DFT results

[HSE06@PBE] NaGe2N3 (space group Cmc21): theoretical smallest direct gap = 3.726 eV